DFT results

Q: What does DFT (LDA) give for WC (tungsten carbide) (P4/nmm, No. 129)?
A: The mean density of states in a window of roughly ±0.2 eV centred on E_F is 0.487 states/eV per atom and the Fermi velocity averaged over the Fermi surface is 7.024 10⁵ m/s.

Q: What does PBEsol+SOC give for UNiSb (P63/mmc)?
A: The magnetization M is 0.6 μB/atom.

Task: estimate the DFT (LDA) result for VZrHfS6 (Cm, No. 8) (spins ferromagnetic).
Answer: magnetization M 0.1 μB/atom

Q: What does PET-OMAD-S (machine-learned potential) give for BAl3PSb3 (R3m, No. 160)?
A: The lowest optical-branch frequency at the BZ center (negative for an imaginary mode) is 36.83 cm-1.

Task: estimate the DFT-r2SCAN result for Ta2NaLiSe6 (Amm2, No. 38).
Answer: reciprocal of the direction-averaged inverse hole effective mass 0.849 m₀

Q: What does MS-B86bl give for Ni4Co15Fe (P4/mmm, No. 123) (at 7.5 GPa)?
A: The mean density of states in a window of roughly ±0.4 eV centred on E_F is 0.853 states/eV per atom, the spin polarisation near the Fermi level is -65.64 % and the maximum local spin moment is 2.649 μ_B.

Task: estimate the SCAN result for SrAuSn2 (Cmcm).
Answer: mean density of states in a window of roughly ±0.2 eV centred on E_F 0.323 states/eV per atom

Task: estimate the vdW-DF3-opt1 result for Pt2La3CaSi2 (P-1, No. 2) (remark: doubtful: it includes the strain energy of another functional's geometry).
Answer: ΔE vs. Pm order -0.218 meV atom⁻¹